Computed values

1. Be-doped rutile TiO2 with 1 Be replacing Ti and 2 interstitial H per 16 formula units, lowest arrangement found, stress-free, space group P1, the ideal rutile cell's axes a ≤ b: DFT-LDA (remark: the same calculation in PBEsol on the r2SCAN+rVV10 structure missed its lab check; the rutile cell is partly reconstructed; the rutile cell can't hold a distortion that may lower it) aa component of the electronic dielectric tensor 6.74, electronic dielectric constant ε_∞ along b 6.82, high-frequency dielectric constant along c 7.88
2. dissociative electron capture by gaseous SeO2F2 to give SeO2F + F⁻: r2SCAN-D4//ωB97X-D3(BJ) (remark: not checked against measurements) E_th (thermochemical, 0 K) -0.04 eV
3. Si0.5Ge0.5(100)-(2×1), with one H on each dimer atom, then modified (H replaced by F: 1.6 per nm²), recoil ejection of F from the surface, kick along the outward normal to the F atom, which has 1 F-Si bond to the surface and is outermost, 1.22 nm² cell at 0 K, one trajectory after a recoil of 6.783 eV: r2SCAN molecular dynamics site-projected magnetic moment of the F (atomic spheres) at 6.78 fs 0.00 Bohr magnetons, site-projected magnetic moment of the F (atomic spheres) at 14.9 fs 0.00 Bohr magnetons, site-projected magnetic moment of the F (atomic spheres) at 23.9 fs 0.00 Bohr magnetons, site-projected magnetic moment of the F (atomic spheres) at 35.9 fs 0.43 Bohr magnetons, site-projected magnetic moment of the F (atomic spheres) at 49.4 fs 0.48 Bohr magnetons, site-projected magnetic moment of the F (atomic spheres) at 65.9 fs 0.52 Bohr magnetons
4. c-silicon, complex of a Si vacancy and substitutional Ge, net spin 1 μB at charge +1 and 0 μB at charge 0: HSE (remark: the spin is unsure; a lower electronic state was found; such barriers missed their lab check, and real ones can be far lower) height of the crossing point above the initial-state minimum in the configuration coordinate diagram, hole capture at q = 0 0.03 eV
5. gaseous AlMe2(NMe3)⁺, singlet, cation of: dimethyl(trimethylamine)aluminium: ωB97X-D3(BJ) zero-point vibrational energy 5.353 eV
6. H2O + Si(OSiH3)3(NHSiH3) → SiH3(NH2) + Si(OH)(OSiH3)3 (in water), undissociated molecules at 1 mol/L in pure water, no explicit solvent: r2SCAN-D4/SMD//B3LYP-D4 (remark: checked against only a few measurements) reaction Gibbs energy Δ_rG at 25 °C -37.1 kJ/mol
7. Ge + Ag system (two neutral atoms in free space), lowest electronic state found, spin-unrestricted: scalar-relativistic ωB97M-V (remark: unlike r2SCAN's) N↑ − N↓ at 1.5 Å separation 1
8. t-phase HfO2 (space group P42/nmc) with 12.5 cation% Gd and 12.5 cation% Ta, stress-free, one quasi-random Hf24Gd4Ta4O64 cell: r²SCAN (remark: not checked against measurements; the tetragonal cell is distorted, and is tetragonal only on average) direction-averaged optical permittivity 4.71
9. non-crystalline HfO2 with 6.7 surface OH groups per square nanometer, reaction O-H* + HfCl4 → O-HfCl3* + HCl at a full inhibitor layer of aniline (bound by aniline + OH* → C6H6N* + H2O; 4.2 per nm²), 1.19 nm² cell, gas at 10 Pa: transition-state theory on rev-vdW-DF2//r2SCAN+rVV10 (remark: not checked against measurements; one patch of a glass that a learned potential made; with estimated vibrations) activation energy of the reaction from the adsorbed state, from the local Arrhenius slope at 250 °C 1.31 eV, log10 of the forward rate constant from the adsorbed state (s⁻¹) at 250 °C 0.5, log10 of the rate constant of the reverse reaction in s⁻¹ at 250 °C -1.1, E_a for desorption of the gaseous product (Arrhenius, 250 °C) 0.16 eV, log10 of the first-order rate constant for desorption of the gaseous product in s⁻¹ at 250 °C 12.7, log10 of the reactive sticking probability at 250 °C -14.0
10. non-crystalline SiO2 with 4.1 surface OH groups per square nanometer, bis(cyclopentadienyl)ruthenium adsorbed on a full inhibitor layer of butylphosphonic acid (bound by BuPO3H2 + OH* → PC4H10O3* + H2O; 3.4 per nm²), less one molecule per cell,, 1.45 nm² cell: rev-vdW-DF2//r2SCAN+rVV10 (remark: not checked against measurements; one patch of a glass that a learned potential made; the slab has a lower form) energy of molecular adsorption, with negative values meaning bound -0.86 eV
11. S + Y system (two neutral atoms in free space), lowest electronic state found, relative to the separate atoms: scalar-relativistic PBE0 (remark: not checked against measurements) E_int at R = 1.1 Å 77.26 eV, E_int at R = 1.2 Å 50.36 eV, E_int at R = 1.3 Å 32.93 eV, E_int at R = 1.4 Å 20.71 eV, E_int at R = 1.5 Å 12.17 eV, E_int at R = 1.6 Å 6.005 eV
12. reaction Al(N(CH3)2)(CH3)* → Al(CH3)* + N(CH3)2* on W(110): rev-vdW-DF2 (remark: this method missed its lab check) transition-state energy relative to the adsorbed reactant 0.30 eV
13. H_i in a-In-Ga-Zn-O (In:Ga:Zn = 2:3:1), 174-atom sample no. 1, Fermi level at the conduction band minimum, against ½H2: HISS (remark: a learned potential made the glass; the activation energy is too high, to judge by measurements) formation plus migration energy for long-range diffusion, from the lowest-energy site, charge state +1 0.90 eV
14. model of the native oxide film on cobalt, wurtzite CoO(0001) with bridging OH at a surface density of 5.7 nm⁻², reaction O-H* + SiMe3(NMe2) → O-SiMe3* + HNMe2 (SiMe3(NMe2) = (dimethylamino)trimethylsilane), 1.40 nm² cell, gas at 10 Pa: transition-state theory on optB88-vdW//r2SCAN+rVV10 (remark: r2SCAN+rVV10 missed its lab check on sticking probabilities; a lower path may exist; the saddle may be that of another motion; this method nearly closes the oxide's gap; with estimated vibrations) base-10 logarithm of the per-site net rate in s⁻¹ at 150 °C, assuming no competing reactions -2.1, base-10 logarithm of the per-site net rate in s⁻¹ at 250 °C, assuming no competing reactions -2.2, base-10 logarithm of the per-site net rate in s⁻¹ at 350 °C, assuming no competing reactions -2.2, base-10 logarithm of the per-site net rate in s⁻¹ at 450 °C, assuming no competing reactions -2.2
15. amorphous gallium-zinc oxide (1:2 Ga:Zn), O atom (bonded to 2 Ga and 2 Zn; 3.39 Å from the defect) (the lower in shift of 2 such) at an O vacancy holding one H (charge -1; as H on metal; the missing O was bonded to 2 Ga and 1 Zn; nearest metals Ga at 1.6 Å, Ga at 1.7 Å, Zn at 2.1 Å, Zn at 2.6 Å and Zn at 3.5 Å): r²SCAN (remark: not checked against measurements; a learned potential made the glass; metals trap two of the electrons, and in HSE06 such forms are almost never as stable as charge +1; without the cell's charged background, about 0.2 eV higher per unit of positive charge; with the core hole its sign may differ) initial-state O 1s binding energy relative to the average for oxygen in the defect-free film -0.18 eV, initial-state O 1s core-level binding energy shift relative to the same atom in the defect-free structure -0.19 eV
16. the gas-phase dissociative ionization e⁻ + WOCl → WCl + O⁺ + 2 e⁻: ωB97M-V//ωB97X-D3(BJ) (remark: not checked against measurements) E_th (thermochemical, 0 K) 21.24 eV
17. FE BaTiO3 (tetragonal, P4mm, (001) orientation) between the Rh-terminated faces of two RhAl(001) electrodes shorted together, 16 cation planes thick, ending in TiO2 below and BaO above, CsCl-type RhAl strained to fit the film, abrupt single-domain model, polarized toward the top interface, reached by spontaneous reversal from the opposite polarity: PBEsol with a finer k-mesh on r2SCAN+rVV10 geometries (remark: the same calculation in HSE06 missed its lab check; the electrode is strained by up to 5.7%; a band edge may be pinned at the Fermi level) electron barrier height for polarization directed away from the interface 0.26 eV, electron injection barrier at the electrode to which the polarization points 0.44 eV, hole barrier height for polarization directed away from the interface 1.57 eV, hole Schottky barrier height with polarization pointing toward the interface 1.39 eV
18. amorphous In-Ga oxide (In:Ga = 3:1), O atom (bonded to 4 In; 3.47 Å from the defect) at an O vacancy (charge +2; the missing O was bonded to 2 In and 1 Ga; nearest metals In at 2.4 Å, In at 2.5 Å, Ga at 3.0 Å, In at 3.2 Å and Ga at 3.4 Å): r²SCAN (remark: not checked against measurements; a learned potential made the glass; without the cell's charged background, about 0.2 eV higher per unit of positive charge; with the core hole its sign may differ) initial-state O 1s binding energy relative to the average for oxygen in the defect-free film -0.21 eV, initial-state O 1s core-level binding energy shift relative to the same atom in the defect-free structure 0.07 eV
19. He + Kr system (two neutral atoms in free space), lowest electronic state found, classical scattering by the repulsive part of the potential, Kr striking He at rest, by laboratory energy: scalar-relativistic r2SCAN (remark: this method missed its lab check on noble gases' repulsion below 80 eV) S_n at 2194 eV 313 eV Å², S_n at 6581 eV 438 eV Å², S_n at 21936 eV 528 eV Å², S_n at 65808 eV 555 eV Å²
20. Ta at the (11-21)[1-100] symmetric tilt grain boundary of hcp Ru, substituting for Ru 1.9 Å from the boundary plane, one solute atom per 0.84 nm²: r²SCAN (remark: this method missed its lab check) solute binding energy relative to a substitutional site in bulk Ru, negative if bound -0.20 eV
21. amorphous InGaZnO4 of low density (5.53 g/cm³), Ga atom (bonded to 4 O; 3.26 Å from the defect) at interstitial H (charge -1; as a hydroxyl; nearest metals Zn at 2.4 Å, Zn at 2.5 Å, Zn at 2.7 Å, In at 3.2 Å and Ga at 3.3 Å): HSE06 on r2SCAN geometries (remark: such values missed their lab check; a learned potential made the glass; it may ionize in a larger cell; metals trap two of the electrons, and in HSE06 such forms are almost never as stable as charge +1; includes a lasting rearrangement of the glass) C_Q (e²qQ/h) of ⁷¹Ga -19.2 MHz
22. non-crystalline TiO2 with 4.1 surface OH groups per square nanometer, reaction O-H* + MoO2Cl2 → O-MoO2Cl* + HCl at a full inhibitor layer of acetic acid (bound by AcOH + OH* → C2H3O2* + H2O; 4.1 per nm²), less one molecule per cell,, 1.46 nm² cell: r2SCAN+rVV10 (remark: one patch of a glass that a learned potential made) Bader net atomic charge of the reacting O at the saddle point -1.19 e, Bader net atomic charge of the reacting H at the saddle point 0.55 e, Bader net atomic charge of the reacting Mo at the saddle point 2.56 e, Bader net atomic charge of the reacting Cl at the saddle point -0.62 e
23. gaseous WCl5(SH)⁻, doublet, anion of: pentachloro(sulfanyl)tungsten: ωB97X-D3(BJ) Hirshfeld charge on W 0.41 e, lowest Hirshfeld partial charge on any Cl atom -0.31 e, most positive Cl net atomic charge by Hirshfeld partitioning -0.22 e, Hirshfeld charge of the sulfanyl group -0.16 e, Hirshfeld atomic spin population of tungsten 0.78, lowest integrated spin density on a single Cl atom (Hirshfeld partitioning) 0.00
24. Rh(C2H4)2Cp adsorbed on Rh(111) precovered with 5.1 H per nm², 1.57 nm² cell: r2SCAN+rVV10//rev-vdW-DF2 (remark: the same calculation in rev-vdW-DF2 missed its lab check on clean surfaces; the slab's lower magnetic state isn't used) formation energy (against Rh(C2H4)2Cp(g)) -1.74 eV, coverage-induced change in adsorption energy from the clean surface (positive if weaker) 0.03 eV